Simulation summary

Task: estimate the PBEsol result for Mn3Fe2NiAl6 (space group Cmmm).
Answer: average nearest-neighbor distance around Ni (CN = 8) 2.459 Å

Q: What does r2SCAN give for Fe6Co2NiSi3 (space group Imm2, #44)?
A: The average nearest-neighbor distance around Ni (CN = 8) is 2.441 Å.

Q: What does r2SCAN give for Mg3Y6Cu2Ni (space group Cmmm)?
A: The average nearest-neighbor distance around Ni (CN = 8) is 2.938 Å.

Task: estimate the r2SCAN result for Li3CoNi5Ge3 (space group Imm2, #44).
Answer: average nearest-neighbor distance around Ni (CN = 8) 2.428 Å

Q: What does r2SCAN give for Mg3Ni4Pd2Sb3 (space group Imm2, #44)?
A: The average nearest-neighbor distance around Ni (CN = 8) is 2.699 Å.

Task: estimate the PBEsol result for Fe3CoNi (space group Cmcm).
Answer: average nearest-neighbor distance around Ni (CN = 8) 2.429 Å

Q: What does r2SCAN give for Hf3Ni2IrCu3Al3 (space group Imm2, #44)?
A: The average nearest-neighbor distance around Ni (CN = 8) is 2.645 Å.

Q: What does r2SCAN give for Ta10NiIr (space group P-1, #2)?
A: The average nearest-neighbor distance around Ni (CN = 8) is 2.779 Å.